| crystal | case | method | remark | result |
|---|---|---|---|---|
| unfunctionalized MgO(100) | ordered monolayer of the alcohol C10H5F17O (R-OH → RO* + H*, R = 1H,1H,2H,2H-perfluorodecyl, H* on a surface anion), molecular coverage 3.25 nm⁻², 2 per periodic cell | optB88-vdW on rev-vdW-DF2 geometries | this kind of calculation missed its lab check; such changes were mostly too negative; protons moved, so the layer isn't quite the equation's product | surface-dipole contribution to the work function change on coating (vacuum-level step, no band bending) 0.97 eV |
| bare Pt(111) surface | ordered monolayer of the alkyne C12H5F17 (R-C≡CH → RCC* + ½ H2, R = 1H,1H,2H,2H-perfluorodecyl), molecular coverage 2.5 nm⁻², 1 per periodic cell | r²SCAN+rVV10 on rev-vdW-DF2 geometries | this kind of calculation missed its lab check; such changes were mostly too negative | coating-induced work function change -0.68 eV |
| bare tetragonal SrTiO3(001), TiO2-ended | ordered monolayer of C6H6O (R-OH → RO* + H*, R = phenyl, H* on a surface anion), molecular coverage 3.3 nm⁻², 1 per periodic cell | r²SCAN+rVV10 on rev-vdW-DF2 geometries | this kind of calculation missed its lab check; such changes were mostly too negative | surface-dipole contribution to the work function change on coating (vacuum-level step, no band bending) -0.20 eV |
| bare Al(111) surface | ordered monolayer of the sulfonic acid C8H18O3S (R-SO3H → RSO3* + ½ H2, R = octyl), molecular coverage 4.84 nm⁻², 1 per periodic cell | r²SCAN+rVV10 on rev-vdW-DF2 geometries | this kind of calculation missed its lab check; such changes were mostly too negative; a thicker slab binds a little more weakly | coating-induced work function change -2.09 eV |
| bare m-HfO2(-111) surface | ordered monolayer of the phosphonic acid C6H2F5O3P (R-PO(OH)2 → RPO3H* + H*, R = pentafluorophenyl, H* on a surface anion), molecular coverage 2.29 nm⁻², 1 per periodic cell | optB88-vdW on rev-vdW-DF2 geometries | this kind of calculation missed its lab check; such changes were mostly too negative; protons moved, so the layer isn't quite the equation's product | surface-dipole contribution to the work function change on coating (vacuum-level step, no band bending) -0.06 eV |
| bare Cu(110) | ordered monolayer of the phosphonic acid C10H6F17O3P (R-PO(OH)2 → RPO3H* + ½ H2, R = 1H,1H,2H,2H-perfluorodecyl), 3.19 molecules per nm², 2 per cell | optB88-vdW on rev-vdW-DF2 geometries | this kind of calculation missed its lab check; such changes were mostly too negative; noisy by about 0.05 eV; a thicker slab binds a little more weakly | coating-induced work function change 0.23 eV |
| unfunctionalized RuAl(110) | ordered monolayer of the carboxylic acid C19H38O2 (R-COOH → RCOO* + ½ H2, R = octadecyl), molecular coverage 3.19 nm⁻², 2 per periodic cell | optB88-vdW on rev-vdW-DF2 geometries | this kind of calculation missed its lab check; r2SCAN+rVV10's magnetism here may be an artefact; such changes were mostly too negative; noisy by about 0.05 eV | coating-induced work function change -1.03 eV |
| hydroxyl-covered (0001) plane of α-phase Al2O3 with 15.3 × 10¹⁴ bridging OH groups per cm² | ordered monolayer of the silanetriol C11H24O3Si (O-H* + R-Si(OH)3 → O-Si(OH)2R* + H2O, R = undec-10-enyl), molecular coverage 3.41 nm⁻², 2 per periodic cell | BEEF-vdW on rev-vdW-DF2 geometries | this kind of calculation missed its lab check; such changes were mostly too negative; the silanes aren't cross-linked | surface-dipole contribution to the work function change on coating (vacuum-level step, no band bending) 1.86 eV |
| clean rutile SnO2 (110) surface | ordered monolayer of the phosphonic acid C11H25O4P (R-PO(OH)2 → RPO3H* + H*, R = 11-hydroxyundecyl, H* on a surface anion), molecular coverage 4.66 nm⁻², 2 per periodic cell | rev-vdW-DF2 | this kind of calculation missed its lab check; sensitive to the slab's thickness; such changes were mostly too negative; not every molecule is bonded to the surface; a proton has passed between the heads, so the equation gives their average form | surface-dipole contribution to the work function change on coating (vacuum-level step, no band bending) -1.02 eV |
| bare Nb(110) surface | ordered monolayer of the phosphonic acid C4H11O3P (R-PO(OH)2 → RPO3H* + ½ H2, R = butyl), molecular coverage 4.34 nm⁻², 1 per periodic cell | rev-vdW-DF2 | this kind of calculation missed its lab check; such changes were mostly too negative | coating-induced work function change -2.34 eV |
| H-terminated Ge(111) (one H per surface Ge atom) | ordered monolayer of the alkyne C12H5F17 (Ge-H* + R-C≡CH → Ge-CH=CHR*, R = 1H,1H,2H,2H-perfluorodecyl), molecular coverage 3.61 nm⁻², 2 per periodic cell | optB88-vdW on rev-vdW-DF2 geometries | this kind of calculation missed its lab check; such changes were mostly too negative | surface-dipole contribution to the work function change on coating (vacuum-level step, no band bending) 0.78 eV |
| bare Ru(0001) | ordered monolayer of the phosphonic acid C10H6F17O3P (R-PO(OH)2 → RPO3H* + ½ H2, R = 1H,1H,2H,2H-perfluorodecyl), 2.27 molecules per nm², 1 per cell | r²SCAN+rVV10 on rev-vdW-DF2 geometries | this kind of calculation missed its lab check; such changes were mostly too negative | coating-induced work function change -0.74 eV |
| bare Ir(111) surface | ordered monolayer of the thiol C6H6S (R-SH → RS* + ½ H2, R = phenyl), molecular coverage 4.49 nm⁻², 2 per periodic cell | BEEF-vdW on rev-vdW-DF2 geometries | this kind of calculation missed its lab check; such changes were mostly too negative | coating-induced work function change -1.90 eV |
| clean rutile TiO2 (110) surface | ordered monolayer of the carboxylic acid C7H5F9O2 (R-COOH → RCOO* + H*, R = 1H,1H,2H,2H-perfluorohexyl, H* on a surface anion), molecular coverage 2.09 nm⁻², 2 per periodic cell | rev-vdW-DF2 | this kind of calculation missed its lab check; sensitive to the slab's thickness; such changes were mostly too negative | surface-dipole contribution to the work function change on coating (vacuum-level step, no band bending) -0.86 eV |
| bare β-Ga2O3(010) | ordered monolayer of the phosphonic acid C12H27O3P (R-PO(OH)2 → RPO3H* + H*, R = dodecyl, H* on a surface anion), 2.91 molecules per nm², 2 per cell | BEEF-vdW on rev-vdW-DF2 geometries | this kind of calculation missed its lab check; such changes were mostly too negative; protons moved, so the layer isn't quite the equation's product; includes a rearrangement of the surface | surface-dipole contribution to the work function change on coating (vacuum-level step, no band bending) -0.80 eV |
| bare Co(0001) surface | ordered monolayer of the sulfonic acid C6H6O3S (R-SO3H → RSO3* + ½ H2, R = phenyl), molecular coverage 3.17 nm⁻², 1 per periodic cell | rev-vdW-DF2 | this kind of calculation missed its lab check; such changes were mostly too negative | coating-induced work function change -0.60 eV |